First-principles data

r²SCAN run on ZnCd₃S₃Se (Cm, #8), Ga substitutional on Zn (Ga(Zn)), 1 in 4 finished: cell length a = 15.25 Å, lattice constant b = 4.139 Å, cell length c = 7.135 Å, mean dopant-site bond length (CN = 4) = 2.462 Å, per-atom volume change ΔV/V_0 = 1.122 %
vdW-DF2 run on Ti4InSiC2 (P-6m2), (11-20) surface, 6.1 Å film finished: average DOS within approximately ±0.2 eV of the Fermi level = 0.802 states/eV per atom